First-principles data

[PBEsol (partly with r2SCAN force constants) + T-matrix and Boltzmann transport] zinc-blende InP (F-43m), Hf on In's site, charge +1, no free-carrier scattering, 1e20 defects/cm³ (remark: the same calculation in r2SCAN missed its lab check on dopants that give free carriers; the defect's scattering is probably a little low): lattice thermal conductivity at 300 K with defect scattering from force-constant changes only = 25.3 W m⁻¹ K⁻¹
[PBEsol (partly with r2SCAN force constants) + T-matrix and Boltzmann transport] 4H-silicon carbide, germanium substituting for carbon, 4H phase, defect on the C h site, charge state +1, 1 unpaired spin, without free-carrier scattering, orientationally averaged (remark: the same calculation in r2SCAN missed its lab check on dopants that give free carriers; the defect's scattering is probably a little low; leaves out scattering by the defect's spin or reorientation; rough, as it's largely extrapolated to long waves; rough, as its electronic state depends on the k-points; sensitive to a small gap between the defect's levels): phonon thermal conductivity at 300 K and a defect density of 1 × 10²¹ cm⁻³ = 50.9 W m⁻¹ K⁻¹
[r2SCAN + T-matrix and Boltzmann transport] alpha-aluminum oxide, platinum substituting for aluminum, q = +1, defect density 1×10²⁰ cm⁻³, without phonon-carrier scattering, orientational average (remark: this method missed its lab check on dopants that give free carriers): phonon thermal conductivity at 300 K with the defect's mass mismatch but unchanged force constants = 27.7 W m⁻¹ K⁻¹
[r2SCAN + T-matrix and Boltzmann transport] zinc-blende GaP (F-43m), H on P's site, neutral, H relaxed off the site, like an interstitial beside a vacancy, 1e20 defects/cm³ (remark: this method missed its lab check): 300 K lattice thermal conductivity with phonon MFPs boundary-limited to 20 nm = 5.34 W m⁻¹ K⁻¹, 300 K lattice thermal conductivity with phonon MFPs boundary-limited to 100 nm = 9.82 W m⁻¹ K⁻¹, 300 K lattice thermal conductivity with phonon MFPs boundary-limited to 1000 nm = 17.3 W m⁻¹ K⁻¹
[PBEsol (partly with r2SCAN force constants) + T-matrix and Boltzmann transport] cubic boron arsenide (F4̄3m), carbon substituting for boron, N_defect = 1e20 cm^-3, charge state +1, free-carrier scattering omitted (remark: the same calculation in r2SCAN missed its lab check on dopants that give free carriers): phonon thermal conductivity at 300 K with the defect's mass mismatch but unchanged force constants = 1250 W m⁻¹ K⁻¹, lattice thermal conductivity at 300 K with defect scattering from force-constant changes only = 677 W m⁻¹ K⁻¹
[HSE06 (partly with r2SCAN force constants) + T-matrix and Boltzmann transport] β-silicon nitride, sodium substituting for silicon, q = -3, defect density 1×10²⁰ cm⁻³, without phonon-carrier scattering, orientational average (remark: the same calculation in r2SCAN missed its lab check on dopants that give free carriers; the defect's scattering is probably a little low; this method makes the pure crystal's conductivity far too high): 300 K lattice thermal conductivity with phonon MFPs boundary-limited to 20 nm = 15.2 W m⁻¹ K⁻¹, 300 K lattice thermal conductivity with phonon MFPs boundary-limited to 100 nm = 25.3 W m⁻¹ K⁻¹, 300 K lattice thermal conductivity with phonon MFPs boundary-limited to 1000 nm = 39.6 W m⁻¹ K⁻¹
[PBEsol (partly with r2SCAN force constants) + T-matrix and Boltzmann transport] zinc-blende Ge₀.₅Si₀.₅ (F4̄3m), hydrogen interstitial, ordered structure, -1 charge state, defect concentration 1×10²⁰ cm⁻³, electron-phonon scattering neglected (remark: the same calculation in r2SCAN missed its lab check on dopants that give free carriers; from a small supercell, whose images affect the defect strongly; the real, disordered material conducts heat much less well): 300 K lattice thermal conductivity with phonon MFPs boundary-limited to 20 nm = 8.15 W m⁻¹ K⁻¹, 300 K lattice thermal conductivity with phonon MFPs boundary-limited to 100 nm = 18.2 W m⁻¹ K⁻¹, 300 K lattice thermal conductivity with phonon MFPs boundary-limited to 1000 nm = 37.3 W m⁻¹ K⁻¹
[HSE06 (partly with r2SCAN force constants) + T-matrix and Boltzmann transport] diamond cubic silicon (Fd3̄m), nitrogen interstitial, defect charge +1, carrier-phonon scattering not included (remark: the same calculation in r2SCAN missed its lab check on dopants that give free carriers; rough, as it's largely extrapolated to long waves; from a small supercell, whose images affect the defect strongly): phonon thermal conductivity at 300 K and a defect density of 1 × 10²¹ cm⁻³ = 28.7 W m⁻¹ K⁻¹
[HSE06 (partly with r2SCAN force constants) + T-matrix and Boltzmann transport] wurtzite aluminum nitride, lanthanum substituting for aluminum, charge state 0, defect concentration 1×10²⁰ cm⁻³, orientational average (remark: the same calculation in r2SCAN missed its lab check; from a small supercell, whose images affect the defect strongly): 300 K lattice thermal conductivity with phonon MFPs boundary-limited to 20 nm = 27.7 W m⁻¹ K⁻¹, 300 K lattice thermal conductivity with phonon MFPs boundary-limited to 100 nm = 54.8 W m⁻¹ K⁻¹, 300 K lattice thermal conductivity with phonon MFPs boundary-limited to 1000 nm = 78.2 W m⁻¹ K⁻¹
[HSE06 (partly with r2SCAN force constants) + T-matrix and Boltzmann transport] indium gallium zinc oxide (R3m), hafnium substituting for gallium, modeled as ordered, 1 x 10^20 defects per cm^3 of charge +1, ignoring phonon scattering by free carriers, mean over all directions (remark: the same calculation in r2SCAN missed its lab check on dopants that give free carriers; the real, disordered material conducts heat much less well): phonon thermal conductivity at 300 K with the defect's mass mismatch but unchanged force constants = 22.0 W m⁻¹ K⁻¹
[PBEsol (partly with r2SCAN force constants) + T-matrix and Boltzmann transport] beta-gallium(III) oxide, lithium substituting for gallium, Ga_tet site, -2 charge state, n_def = 1×10²⁰ cm⁻³, scattering by free carriers not included, isotropic average (remark: the same calculation in r2SCAN missed its lab check on dopants that give free carriers; the defect's scattering is probably a little low; the change in the bonds probably reaches beyond the atoms calculated): 300 K lattice thermal conductivity with phonon MFPs boundary-limited to 20 nm = 5.18 W m⁻¹ K⁻¹, 300 K lattice thermal conductivity with phonon MFPs boundary-limited to 100 nm = 8.26 W m⁻¹ K⁻¹, 300 K lattice thermal conductivity with phonon MFPs boundary-limited to 1000 nm = 12.4 W m⁻¹ K⁻¹
[HSE06 (partly with r2SCAN force constants) + T-matrix and Boltzmann transport] BN (F-43m), S on N's site, charge +1, no free-carrier scattering, 1e20 defects/cm³ (remark: the same calculation in r2SCAN missed its lab check on dopants that give free carriers; the defect's scattering is probably a little low): 300 K lattice thermal conductivity with phonon MFPs boundary-limited to 20 nm = 59.9 W m⁻¹ K⁻¹, 300 K lattice thermal conductivity with phonon MFPs boundary-limited to 100 nm = 158 W m⁻¹ K⁻¹, 300 K lattice thermal conductivity with phonon MFPs boundary-limited to 1000 nm = 338 W m⁻¹ K⁻¹